Relaxed structures from a DFT study of interstitial Cr in B4C (Cm)

They can include metastable forms and reference structures, such as a clean host or a free molecule. Learned potentials proposed many of the starting structures, and made any amorphous part.

A periodic cell (B96C24Cr, charge +3, net moment 3 μB), relaxed in r2SCAN with forces of up to 0.32 eV/Å left:
121
Lattice="-4.8622 0 8.8409 -8.7521 -5.594 -0.0004 8.7521 -5.594 0.0004" pbc="T T T"
B -0.051 -11.14 0.004
B 4.369 -8.387 0.012
B -0.049 -5.633 0
B 0.86 -9.725 0.529
B 0.863 -7.045 0.526
B 5.239 -6.951 0.541
B -3.456 -6.934 0.524
B -3.511 -4.227 0.541
B 0.778 -4.207 0.478
B 5.299 -4.246 0.525
B 0.786 -1.374 0.482
B -6.375 -6.361 1.337
B 2.381 -4.816 1.332
Cr 2.097 -2.794 1.339
B -0.58 -10.253 1.449
B -1.979 -9.277 1.359
B -1.979 -7.496 1.356
B -0.577 -6.518 1.449
B 2.371 -6.54 1.37
B -0.625 -4.71 1.444
B -6.383 -4.636 1.369
B -2.014 -3.692 1.358
B -2.014 -1.893 1.357
B -0.623 -0.872 1.446
B -4.824 -7.462 1.455
B 3.81 -7.485 1.451
B -4.943 -3.691 1.453
B 3.931 -3.716 1.458
B -3.389 -9.827 2.306
B 0.926 -9.735 2.295
B 0.93 -7.034 2.293
B 5.315 -6.963 2.295
B -7.892 -6.947 2.324
B -3.392 -6.945 2.306
B -3.435 -4.214 2.294
B 0.856 -4.227 2.322
B -2.521 -8.384 2.819
B 1.806 -5.628 2.824
B -6.948 -5.545 2.827
B -2.557 -2.791 2.809
B -0.012 -5.628 2.933
B -8.765 -5.549 2.934
B -4.355 -2.792 2.927
B -4.295 -8.386 2.961
C 1.062 -8.384 3.121
C -3.299 -5.583 3.122
C 5.452 -5.596 3.124
C 1.107 -2.789 3.107
B -0.268 -8.386 3.635
B -4.639 -5.565 3.614
B 4.111 -5.613 3.615
B -0.272 -2.8 3.552
C -1.609 -8.385 4.117
C -5.99 -5.586 4.091
C 2.76 -5.59 4.091
C -1.592 -2.791 4.095
C -5.062 -8.386 4.413
B 1.941 -8.386 4.435
B -11.185 -5.593 4.441
C -9.462 -5.58 4.42
B -2.433 -5.587 4.44
C -0.71 -5.595 4.42
C -5.083 -2.792 4.406
B -6.794 -8.386 4.456
B -1.57 -9.746 4.973
B -1.568 -7.027 4.971
B 2.807 -6.95 4.957
B -5.936 -6.943 4.956
B -5.945 -4.227 4.957
B -1.555 -4.154 4.959
B 2.819 -4.236 4.956
B -1.553 -1.43 4.957
B -4.425 -9.292 5.777
B -4.425 -7.485 5.773
B -8.801 -6.486 5.779
B -0.057 -6.493 5.788
B -8.808 -4.688 5.787
B -0.049 -4.695 5.78
B -4.436 -3.697 5.765
B -4.435 -1.891 5.764
B -3.009 -10.276 5.871
B -7.385 -7.475 5.865
B 1.366 -7.476 5.869
B -3.009 -6.495 5.871
B -3.009 -4.671 5.867
B -7.387 -3.699 5.87
B 1.367 -3.702 5.868
B -3.008 -0.911 5.87
B -1.49 -9.756 6.714
B -5.865 -6.966 6.698
B -1.491 -7.015 6.711
B 2.881 -6.956 6.703
B -5.871 -4.221 6.701
B -1.489 -4.171 6.709
B 2.889 -4.214 6.698
B -1.489 -1.413 6.708
B -4.987 -8.387 7.215
B -9.372 -5.585 7.234
B -0.62 -5.592 7.234
B -5.011 -2.792 7.194
B -6.77 -8.386 7.329
B -11.168 -5.579 7.336
B -2.416 -5.6 7.333
B -6.796 -2.792 7.343
C -1.355 -8.385 7.535
C -5.745 -5.595 7.517
C 3.008 -5.584 7.52
C -1.305 -2.791 7.532
B -2.7 -2.789 7.796
B -2.704 -8.387 7.98
B -7.093 -5.57 7.979
B 1.659 -5.608 7.979
C -4.041 -8.386 8.507
C -8.418 -5.58 8.517
C 0.334 -5.596 8.517
C -4.018 -2.789 8.476
B -9.172 -8.388 8.826
C -7.468 -8.384 8.825
C -3.156 -5.629 8.81
C -11.905 -5.544 8.814
C -7.515 -2.791 8.831

A periodic cell (B96C24Cr, charge +4, net moment 2 μB), relaxed in r2SCAN with forces of up to 0.22 eV/Å left:
121
Lattice="-4.8622 0 8.8409 -8.7521 -5.594 -0.0004 8.7521 -5.594 0.0004" pbc="T T T"
B -4.299 -8.388 0.007
B 4.368 -8.387 0.016
B 0.857 -9.719 0.529
B 0.86 -7.05 0.525
B 5.24 -6.951 0.545
B -3.447 -6.934 0.535
B -3.511 -4.227 0.546
B 0.785 -4.219 0.458
B 5.308 -4.248 0.536
B 0.79 -1.359 0.464
Cr 2.126 -2.791 1.206
B -6.371 -6.355 1.33
B 2.385 -4.822 1.324
B -1.977 -9.279 1.368
B -1.976 -7.497 1.366
B 2.373 -6.546 1.369
B -0.615 -4.704 1.44
B -6.379 -4.63 1.37
B -2.01 -3.691 1.355
B -2.009 -1.895 1.353
B -0.615 -0.876 1.445
B -0.577 -10.257 1.458
B 3.816 -7.484 1.458
B -4.827 -7.449 1.473
B -0.575 -6.513 1.455
B -4.938 -3.689 1.459
B 3.929 -3.732 1.475
B -3.386 -9.83 2.32
B 0.928 -9.735 2.299
B 0.931 -7.032 2.293
B 5.323 -6.963 2.299
B -7.866 -6.948 2.296
B -3.389 -6.944 2.323
B -3.429 -4.213 2.299
B 0.883 -4.224 2.293
B -2.514 -8.386 2.83
B 1.808 -5.627 2.823
B -6.945 -5.546 2.827
B -2.544 -2.792 2.81
B -8.761 -5.552 2.941
B -0.01 -5.623 2.935
B -4.349 -2.792 2.937
B -4.295 -8.388 2.985
C 1.154 -2.79 3.042
C 1.061 -8.383 3.122
C -3.298 -5.579 3.129
C 5.455 -5.599 3.132
B -0.249 -2.791 3.475
B -0.268 -8.383 3.643
B -4.638 -5.56 3.622
B 4.112 -5.622 3.619
C -1.609 -8.385 4.13
C -5.991 -5.586 4.092
C 2.759 -5.592 4.09
C -1.552 -2.79 4.086
B -6.786 -8.387 4.432
C -5.061 -8.387 4.423
B 1.935 -8.387 4.439
C -9.463 -5.593 4.429
B -2.432 -5.577 4.445
C -0.711 -5.582 4.426
C -5.088 -2.792 4.414
B -2.434 -0.01 4.448
B -1.575 -9.753 4.979
B -1.572 -7.021 4.976
B -5.938 -6.942 4.955
B 2.797 -6.95 4.959
B -5.952 -4.229 4.959
B 2.819 -4.237 4.953
B -1.548 -4.145 4.957
B -1.547 -1.44 4.958
B -4.427 -9.294 5.782
B -4.428 -7.482 5.779
B -8.8 -6.494 5.789
B -0.06 -6.487 5.795
B -8.812 -4.696 5.794
B -0.05 -4.685 5.787
B -4.45 -3.694 5.777
B -4.452 -1.893 5.774
B -3.013 -10.282 5.879
B -7.389 -7.48 5.854
B 1.355 -7.476 5.872
B -3.013 -6.49 5.878
B -3.012 -4.655 5.877
B -7.397 -3.704 5.872
B 1.365 -3.703 5.856
B -3.011 -0.931 5.884
B -1.491 -9.755 6.717
B -5.872 -6.968 6.696
B -1.491 -7.015 6.715
B 2.864 -6.953 6.708
B -5.887 -4.226 6.706
B -1.501 -4.168 6.727
B 2.884 -4.214 6.694
B -1.502 -1.416 6.73
B -4.993 -8.388 7.216
B -9.378 -5.586 7.248
B -0.625 -5.59 7.245
B -5.051 -2.793 7.212
B -6.776 -8.388 7.324
B -11.169 -5.567 7.344
B -2.417 -5.61 7.338
B -6.817 -2.794 7.344
C -1.359 -8.386 7.539
C -5.753 -5.6 7.517
C 3.001 -5.581 7.521
B -2.728 -2.771 7.643
C -1.299 -2.795 7.579
B -2.71 -8.386 7.981
B -7.1 -5.573 7.986
B 1.652 -5.606 7.982
C -4.048 -8.386 8.508
C -8.425 -5.584 8.529
C 0.327 -5.593 8.526
C -4.007 -2.783 8.458
B -4.919 -11.129 8.84
C -7.465 -8.386 8.831
B -4.915 -5.641 8.834
C -3.156 -5.641 8.802
C -11.907 -5.531 8.808
C -7.521 -2.792 8.832

A periodic cell (B252C63Cr, charge +4, net moment 2 μB), relaxed in r2SCAN with forces of up to 0.14 eV/Å left:
316
Lattice="1.4589 0 13.2618 -10.6971 -8.391 -4.4211 10.6971 -8.391 4.4211" pbc="T T T"
B -8.275 -9.273 -3.09
B -8.307 -7.479 -3.082
B -5.374 -7.018 -2.151
B -5.359 -9.764 -2.149
B -4.481 -11.188 -1.633
B -8.847 -8.357 -1.613
B -4.508 -5.595 -1.636
B -6.264 -11.189 -1.519
B -6.299 -5.593 -1.515
C -5.226 -8.392 -1.326
B -6.562 -8.367 -0.852
B -2.224 -5.629 -0.885
B -2.208 -11.188 -0.844
C -3.547 -11.189 -0.336
C -7.905 -8.38 -0.335
C -3.553 -5.606 -0.345
C -2.688 -2.797 -0.059
C -2.641 -13.982 -0.02
B -0.003 -11.189 -0.001
B -4.372 -8.396 0.002
C -2.642 -8.395 -0.02
B 0.878 -15.335 0.522
B 0.87 -12.623 0.526
B -3.502 -12.545 0.529
B -3.502 -9.832 0.528
B 0.87 -9.755 0.526
B -7.846 -9.723 0.522
B -7.872 -7.017 0.529
B -3.505 -6.965 0.524
B 0.878 -7.043 0.52
B -3.545 -4.266 0.514
B 0.915 -4.176 0.511
B 0.913 -1.423 0.514
B 2.381 -12.088 1.346
B -6.362 -10.279 1.347
B 2.38 -10.289 1.346
B -1.994 -9.297 1.35
B -2.001 -7.499 1.349
B -6.367 -6.491 1.35
B 2.39 -6.508 1.339
B 2.423 -4.716 1.328
B -2.089 -3.721 1.309
B -2.089 -1.875 1.31
B -0.571 -15.855 1.447
B -2.001 -14.879 1.35
B -1.994 -13.081 1.35
B -0.574 -12.097 1.434
B -0.574 -10.282 1.435
B -4.943 -9.298 1.439
B -4.95 -7.485 1.434
B -0.571 -6.525 1.444
B -0.54 -4.749 1.444
B -0.541 -0.847 1.445
B 0.958 -15.333 2.279
B -3.432 -12.56 2.281
B 0.943 -12.606 2.274
B 5.319 -12.563 2.272
B -7.802 -9.751 2.281
B -3.432 -9.817 2.281
B 0.943 -9.772 2.273
B 5.32 -9.814 2.272
B -7.808 -7.012 2.275
B -3.435 -6.976 2.272
B 0.958 -7.047 2.277
B 5.322 -6.968 2.271
B -3.466 -4.236 2.289
B 1.04 -4.21 2.3
B 5.338 -4.222 2.272
Cr -0.523 -2.797 2.274
B 1.041 -1.39 2.306
B -2.556 -13.982 2.797
B 1.816 -11.189 2.794
B -2.556 -8.395 2.796
B 6.189 -8.39 2.785
B 1.85 -5.631 2.807
B -2.583 -2.798 2.842
B 0.019 -11.189 2.907
B -4.354 -8.393 2.909
B 4.398 -8.393 2.906
B 0.041 -5.64 2.933
C 1.076 -13.98 3.104
C -3.308 -11.188 3.108
C 5.439 -11.188 3.1
C -7.687 -8.391 3.097
C 1.076 -8.398 3.103
C -3.313 -5.6 3.098
C 5.47 -5.593 3.096
C 1.139 -2.807 3.163
B 8.473 -8.356 3.536
B -0.268 -13.945 3.587
B -4.65 -11.189 3.588
B 4.089 -11.188 3.562
B -9.02 -8.363 3.604
B -0.268 -8.434 3.585
B -4.658 -5.62 3.59
B 4.134 -5.616 3.569
C -1.608 -13.981 4.085
C -6 -11.188 4.077
C 2.761 -11.188 4.085
C -1.608 -8.396 4.084
C 7.144 -8.38 4.076
C -5.993 -5.596 4.088
C 2.791 -5.604 4.085
C -1.481 -2.796 4.096
B 1.947 -13.978 4.424
C 3.679 -13.981 4.399
B -2.433 -11.188 4.424
C -0.7 -11.188 4.4
B 6.3 -11.188 4.41
B -6.81 -8.396 4.423
C -5.078 -8.395 4.396
B 1.947 -8.398 4.423
C 3.679 -8.395 4.399
B -2.448 -5.61 4.413
C -0.707 -5.622 4.39
B 6.325 -5.59 4.423
B 2.066 -2.794 4.412
C 3.746 -2.797 4.406
B 0.122 -2.839 4.487
B 2.813 -12.544 4.949
B -5.939 -9.83 4.946
B 2.813 -9.833 4.949
B 7.151 -9.719 4.935
B -5.94 -6.959 4.947
B -1.561 -7.044 4.942
B 2.826 -6.968 4.949
B 7.192 -7.022 4.946
B 2.851 -4.26 4.942
B -1.577 -4.184 4.933
B -1.561 -12.62 4.951
B -1.561 -9.757 4.951
B -0.086 -4.699 5.715
B -0.081 -0.888 5.727
B -0.04 -15.868 5.762
B 4.316 -13.086 5.769
B -0.05 -12.088 5.768
B -0.05 -10.288 5.769
B -4.425 -9.297 5.764
B 4.316 -9.291 5.769
B -4.427 -7.495 5.764
B 4.33 -7.494 5.771
B -3.005 -6.505 5.85
B -0.038 -6.505 5.757
B -3.016 -4.684 5.849
B 1.374 -3.688 5.811
B 4.335 -3.706 5.768
B 1.371 -1.897 5.814
B 1.379 -14.889 5.853
B 1.37 -13.075 5.857
B -3.003 -12.096 5.856
B 5.733 -12.096 5.865
B -3.004 -10.28 5.856
B 5.732 -10.281 5.865
B -7.381 -9.302 5.856
B 1.37 -9.301 5.856
B -7.382 -7.485 5.854
B 1.38 -7.486 5.851
B 5.748 -6.502 5.855
B 5.754 -4.689 5.861
B -1.486 -12.611 6.697
B 2.885 -12.56 6.7
B -5.863 -9.814 6.695
B -1.486 -9.764 6.697
B 2.885 -9.815 6.699
B 7.231 -9.751 6.711
B -5.861 -6.968 6.694
B -1.475 -7.015 6.692
B 2.89 -6.973 6.695
B 7.262 -7.011 6.694
B -1.5 -4.171 6.692
B 2.894 -4.234 6.701
B 3.761 -13.984 7.217
B -0.611 -11.188 7.217
B -4.984 -8.393 7.212
B 3.762 -8.392 7.216
B -0.601 -5.584 7.21
B 3.747 -2.797 7.22
B 1.965 -13.985 7.329
B -2.407 -11.188 7.326
B 6.309 -11.189 7.345
B -6.778 -8.39 7.318
B 1.965 -8.392 7.328
B -2.408 -5.592 7.321
B 6.343 -5.594 7.33
B 1.95 -2.796 7.325
B 10.738 -8.352 7.359
C -1.355 -13.991 7.519
C -5.73 -11.188 7.524
C 3.014 -11.188 7.523
C -1.355 -8.382 7.517
C 7.385 -8.387 7.52
C -5.732 -5.595 7.518
C 3.011 -5.594 7.517
C -1.358 -2.797 7.504
B 1.671 -11.188 8.002
B -2.697 -8.4 8
B 6.04 -8.366 8.012
B 1.678 -5.622 8.025
C 0.334 -11.188 8.508
C -4.037 -8.393 8.502
C 4.704 -8.39 8.508
C 0.332 -5.589 8.501
B -0.488 -13.986 8.843
C 1.245 -13.986 8.819
B -4.855 -11.189 8.842
C -3.125 -11.188 8.815
B 3.877 -11.188 8.845
C 5.609 -11.188 8.827
B -9.226 -8.381 8.828
C -7.491 -8.386 8.814
B -0.488 -8.389 8.842
C 1.245 -8.389 8.818
B 8.25 -8.376 8.836
C 9.993 -8.368 8.817
B -4.864 -5.593 8.838
C -3.129 -5.592 8.814
B 3.888 -5.59 8.843
C 5.619 -5.59 8.817
B -0.495 -2.797 8.838
C 1.234 -2.797 8.814
B 0.383 -15.42 9.368
B -3.98 -12.625 9.363
B 4.753 -12.627 9.37
B 0.384 -12.549 9.368
B -3.98 -9.752 9.363
B 0.385 -9.827 9.368
B 9.127 -9.799 9.355
B 4.753 -9.749 9.37
B -3.989 -7.032 9.361
B 0.382 -6.956 9.367
B 4.757 -7.027 9.367
B 9.137 -6.942 9.365
B -3.992 -4.157 9.364
B 0.381 -4.234 9.364
B 4.759 -4.155 9.367
B 0.381 -1.359 9.364
B 1.895 -14.887 10.187
B 1.894 -13.086 10.188
B -2.47 -12.089 10.181
B 6.263 -12.088 10.186
B -2.47 -10.287 10.181
B 6.263 -10.288 10.187
B 1.895 -9.289 10.187
B 1.895 -7.488 10.186
B -2.48 -6.494 10.181
B 6.27 -6.49 10.184
B -2.484 -4.694 10.183
B 6.271 -4.689 10.185
B 1.894 -3.699 10.185
B 1.893 -1.895 10.185
B -1.06 -14.896 10.278
B -1.056 -13.079 10.276
B 3.313 -12.098 10.278
B -5.414 -10.281 10.279
B 3.313 -10.278 10.278
B -1.056 -9.298 10.275
B 7.683 -9.301 10.27
B -1.061 -7.48 10.277
B 7.691 -7.481 10.272
B -5.427 -6.497 10.273
B 3.316 -6.501 10.275
B 3.316 -4.684 10.277
B -1.064 -3.709 10.27
B -1.065 -1.886 10.27
B 0.458 -15.404 11.118
B 0.46 -12.562 11.117
B 4.831 -12.611 11.117
B 0.46 -9.814 11.116
B 4.832 -9.765 11.117
B 9.199 -9.812 11.114
B 0.457 -6.971 11.117
B 4.836 -7.018 11.114
B 9.219 -6.967 11.115
B 0.456 -4.22 11.113
B 4.834 -4.171 11.116
B 0.456 -1.374 11.113
B 1.333 -13.985 11.635
B 5.709 -11.188 11.634
B 1.333 -8.391 11.634
B 10.093 -8.397 11.633
B 5.712 -5.593 11.633
B 1.327 -2.797 11.633
B 3.911 -11.188 11.749
B -0.463 -8.393 11.749
B 8.288 -8.393 11.743
B 3.919 -5.597 11.737
B -0.472 -2.797 11.729
B -0.463 -13.983 11.75
C 0.591 -11.188 11.939
C 4.965 -8.389 11.939
C 0.592 -5.587 11.946
B 3.62 -13.972 12.408
B 7.994 -11.186 12.418
B 3.62 -8.406 12.407
B 8 -5.585 12.421
B 3.624 -2.797 12.402
C 2.282 -13.987 12.927
C 6.658 -11.188 12.923
C 2.282 -8.392 12.925
C 11.028 -8.395 12.923
C 6.659 -5.593 12.923
C 2.28 -2.799 12.936
C 3.19 -11.189 13.239
C 7.567 -8.393 13.235
B 1.471 -5.607 13.247
C 3.206 -5.602 13.233
B 5.833 -8.393 13.259
B 6.706 -9.829 13.785
B 6.708 -6.954 13.782
B 8.213 -9.291 14.604
B 8.216 -7.491 14.603
B 5.261 -13.075 14.695
B 5.262 -9.303 14.695
B 5.269 -7.49 14.695
B 5.283 -3.706 14.699
C 11.29 -8.398 16.368

A periodic cell (B252C63Cr, charge +4, net moment 2 μB), relaxed in r2SCAN with forces of up to 0.19 eV/Å left:
316
Lattice="1.4589 0 13.2618 -10.6971 -8.391 -4.4211 10.6971 -8.391 4.4211" pbc="T T T"
B -8.305 -9.158 -3.116
B -8.313 -7.43 -3.077
B -5.314 -9.745 -2.125
B -5.366 -7.011 -2.149
B -4.436 -11.188 -1.619
B -8.879 -8.347 -1.62
B -4.498 -5.592 -1.632
B -6.22 -11.188 -1.461
B -6.291 -5.589 -1.516
C -5.231 -8.383 -1.313
B -2.236 -5.608 -0.867
B -2.18 -11.188 -0.826
B -6.567 -8.344 -0.812
C -7.923 -8.385 -0.353
C -3.524 -11.188 -0.326
C -3.559 -5.597 -0.337
C -2.634 -13.981 -0.021
B -4.36 -8.392 0.009
C -2.635 -8.395 -0.022
C -2.649 -2.797 -0.036
B 0.797 -4.229 0.439
B 0.797 -1.363 0.441
B 0.869 -15.304 0.506
B 0.88 -12.613 0.525
B -3.491 -12.547 0.532
B -3.491 -9.828 0.532
B 0.88 -9.761 0.525
B -7.866 -9.741 0.518
B 0.869 -7.071 0.506
B -7.873 -7.02 0.525
B -3.5 -6.955 0.529
B -3.507 -4.236 0.519
Cr 2.127 -2.8 1.18
B -1.999 -14.87 1.347
B 2.39 -12.086 1.346
B -6.359 -10.282 1.345
B 2.389 -10.289 1.347
B -1.985 -9.297 1.35
B -2 -7.505 1.346
B 2.384 -6.555 1.344
B -6.361 -6.496 1.342
B 2.393 -4.827 1.305
B -2.001 -3.696 1.327
B -2.001 -1.897 1.327
B -0.579 -15.841 1.429
B -1.986 -13.077 1.35
B -0.564 -12.094 1.432
B -0.565 -10.281 1.433
B -4.936 -9.303 1.436
B -4.943 -7.487 1.437
B -0.578 -6.533 1.429
B -0.606 -4.717 1.418
B -0.605 -0.877 1.419
B 0.941 -15.325 2.277
B -3.425 -12.558 2.279
B 0.951 -12.604 2.273
B 5.327 -12.559 2.272
B -7.802 -9.763 2.266
B -3.424 -9.817 2.279
B 0.95 -9.771 2.274
B 5.328 -9.816 2.272
B 0.941 -7.05 2.276
B -7.799 -7.018 2.273
B -3.428 -6.971 2.278
B 5.331 -6.973 2.272
B -3.421 -4.222 2.272
B 0.895 -4.236 2.27
B 5.383 -4.239 2.296
B 0.896 -1.357 2.269
B -2.552 -13.979 2.797
B 1.828 -11.188 2.795
B -2.552 -8.396 2.797
B 6.199 -8.393 2.789
B 1.818 -5.638 2.8
B -2.536 -2.797 2.778
B 0.028 -11.188 2.904
B -4.347 -8.398 2.908
B 4.406 -8.396 2.905
B -0.001 -5.639 2.91
C 1.164 -2.796 3.023
C 1.075 -13.974 3.104
C -3.294 -11.187 3.105
C 5.455 -11.187 3.098
C -7.672 -8.397 3.097
C 1.074 -8.4 3.104
C -3.295 -5.594 3.093
C 5.466 -5.601 3.108
B -0.233 -2.797 3.475
B -0.266 -13.948 3.596
B -4.638 -11.188 3.575
B 4.111 -11.188 3.576
B -9.019 -8.375 3.566
B -0.266 -8.427 3.596
B 8.462 -8.377 3.554
B -4.639 -5.592 3.573
B 4.13 -5.639 3.609
C -1.607 -13.98 4.085
C -5.982 -11.188 4.082
C 2.774 -11.188 4.083
C -1.608 -8.396 4.085
C 7.139 -8.388 4.084
C -5.976 -5.602 4.084
C 2.774 -5.599 4.067
C -1.542 -2.798 4.054
B 1.953 -13.979 4.421
C 3.685 -13.98 4.394
B -2.427 -11.188 4.426
C -0.694 -11.187 4.395
B 6.319 -11.188 4.419
B -6.806 -8.399 4.417
C -5.074 -8.403 4.401
B 1.953 -8.397 4.421
C 3.685 -8.395 4.394
B -2.433 -5.596 4.415
C -0.698 -5.604 4.396
B 6.337 -5.593 4.43
B 1.981 -2.797 4.415
C 3.708 -2.797 4.404
B -1.553 -12.622 4.948
B 2.826 -12.545 4.946
B -5.933 -9.834 4.942
B -1.553 -9.754 4.948
B 2.826 -9.831 4.946
B 7.19 -9.749 4.94
B -5.936 -6.959 4.943
B -1.556 -7.038 4.943
B 2.824 -6.965 4.946
B -1.541 -4.162 4.93
B 2.831 -4.244 4.938
B 7.197 -7.03 4.95
B -0.041 -15.873 5.762
B 4.336 -13.085 5.765
B -0.037 -12.088 5.76
B -0.038 -10.287 5.761
B -4.415 -9.301 5.77
B 4.336 -9.29 5.765
B -4.422 -7.497 5.768
B 4.335 -7.488 5.762
B -0.04 -6.501 5.761
B -2.993 -4.681 5.844
B -0.04 -4.701 5.754
B 1.377 -3.709 5.831
B 4.339 -3.701 5.766
B 1.376 -1.885 5.832
B -0.038 -0.892 5.754
B 1.381 -14.892 5.853
B 1.383 -13.076 5.853
B -2.991 -12.094 5.861
B 5.757 -12.098 5.856
B -2.992 -10.282 5.862
B 5.756 -10.279 5.856
B -7.384 -9.316 5.862
B 1.384 -9.3 5.853
B -7.379 -7.483 5.854
B 1.381 -7.485 5.853
B -2.997 -6.505 5.851
B 5.755 -6.499 5.858
B 5.76 -4.683 5.857
B -1.47 -12.612 6.693
B 2.901 -12.562 6.694
B -5.874 -9.804 6.711
B -1.47 -9.764 6.693
B 2.902 -9.814 6.694
B 7.275 -9.763 6.693
B -5.853 -6.958 6.689
B -1.477 -7.016 6.69
B 2.897 -6.967 6.694
B 7.27 -7.013 6.699
B -1.473 -4.17 6.681
B 2.896 -4.221 6.687
B 3.775 -13.988 7.211
B -0.589 -11.188 7.208
B -4.988 -8.386 7.224
B 3.775 -8.387 7.211
B -0.602 -5.595 7.203
B 3.768 -2.796 7.209
B 1.978 -13.985 7.324
B -2.374 -11.188 7.319
B 6.357 -11.188 7.327
B -6.782 -8.36 7.319
B 1.979 -8.391 7.324
B 10.695 -8.346 7.331
B -2.399 -5.59 7.317
B 6.35 -5.587 7.329
B 1.971 -2.797 7.309
C -1.34 -13.985 7.516
C 3.033 -11.188 7.516
C -1.339 -8.39 7.516
C 7.402 -8.391 7.514
C -5.721 -5.593 7.514
C 3.025 -5.587 7.517
C -1.349 -2.797 7.503
C -5.664 -11.189 7.56
B 1.692 -11.188 7.994
B -2.682 -8.368 7.976
B 6.058 -8.392 7.993
B 1.679 -5.609 7.987
C 0.352 -11.188 8.5
C -4.022 -8.386 8.499
C 4.721 -8.383 8.505
C 0.342 -5.597 8.496
B -0.475 -13.982 8.838
C 1.256 -13.984 8.813
B -4.765 -11.188 8.828
C -3.066 -11.188 8.818
B 3.901 -11.188 8.835
C 5.633 -11.187 8.814
B -0.474 -8.393 8.838
C 1.256 -8.391 8.813
B 8.264 -8.389 8.836
C 9.999 -8.38 8.817
C -7.522 -8.33 8.785
B -4.853 -5.587 8.834
C -3.121 -5.59 8.812
B 3.892 -5.586 8.838
C 5.624 -5.582 8.822
B -0.49 -2.797 8.826
C 1.243 -2.797 8.803
B 0.38 -4.239 9.348
B 0.38 -1.355 9.348
B 0.392 -15.418 9.358
B -3.912 -12.642 9.354
B 4.772 -12.625 9.362
B 0.402 -12.546 9.362
B 0.402 -9.83 9.362
B 4.772 -9.75 9.363
B 9.158 -9.823 9.351
B -3.912 -9.734 9.354
B -3.976 -7.021 9.362
B 0.392 -6.958 9.358
B 4.763 -7.026 9.363
B 9.141 -6.947 9.364
B -3.983 -4.152 9.361
B 4.764 -4.151 9.363
B 1.901 -14.885 10.181
B 1.909 -13.085 10.18
B -2.433 -12.087 10.185
B 6.282 -12.087 10.18
B -2.433 -10.288 10.185
B 6.282 -10.288 10.18
B 1.909 -9.291 10.18
B 1.901 -7.491 10.18
B -2.47 -6.493 10.183
B 6.276 -6.488 10.19
B -2.479 -4.695 10.18
B 6.28 -4.683 10.191
B 1.881 -3.698 10.17
B 1.88 -1.897 10.17
B -1.051 -14.89 10.271
B -1.031 -13.08 10.277
B 3.329 -12.097 10.269
B 3.328 -10.28 10.27
B -5.296 -10.248 10.291
B -1.031 -9.296 10.277
B 7.705 -9.305 10.264
B -1.051 -7.486 10.271
B 7.699 -7.481 10.271
B -5.413 -6.486 10.27
B 3.319 -6.503 10.274
B 3.313 -4.671 10.283
B -1.064 -3.708 10.26
B -1.064 -1.887 10.26
B 0.462 -15.397 11.104
B 0.475 -12.56 11.113
B 4.846 -12.608 11.109
B 0.476 -9.816 11.112
B 4.846 -9.768 11.11
B 9.224 -9.814 11.102
B 0.462 -6.978 11.103
B 4.844 -7.026 11.11
B 9.219 -6.969 11.111
B 0.444 -4.231 11.1
B 4.823 -4.181 11.131
B 0.444 -1.363 11.1
B 1.344 -13.981 11.626
B 5.72 -11.188 11.629
B 1.344 -8.395 11.625
B 10.095 -8.39 11.624
B 5.71 -5.598 11.645
B 1.281 -2.797 11.602
B -0.451 -13.981 11.748
B 3.922 -11.188 11.744
B -0.451 -8.395 11.748
B 8.298 -8.395 11.738
B 3.914 -5.624 11.738
B -0.489 -2.797 11.733
C 0.608 -11.187 11.934
C 4.976 -8.391 11.935
C 0.573 -5.6 11.922
B 3.606 -2.783 12.049
B 3.631 -13.94 12.395
B 8.002 -11.187 12.399
B 3.63 -8.434 12.394
B 8.014 -5.616 12.397
C 2.294 -13.966 12.915
C 6.669 -11.188 12.918
C 2.294 -8.409 12.915
C 11.039 -8.387 12.917
C 6.674 -5.599 12.921
C 2.325 -2.792 12.852
B 1.413 -16.721 13.238
C 3.202 -11.187 13.239
C 7.577 -8.394 13.232
B 1.413 -5.654 13.237
C 3.175 -5.652 13.205
B 1.468 -11.188 13.26
B 5.844 -8.397 13.255
B 6.714 -9.832 13.782
B 6.721 -6.963 13.783
B 8.219 -9.289 14.601
B 8.227 -7.491 14.604
B 5.27 -13.07 14.692
B 5.27 -9.305 14.691
B 5.284 -7.498 14.691
B 5.401 -3.737 14.712
C 11.27 -8.385 16.343
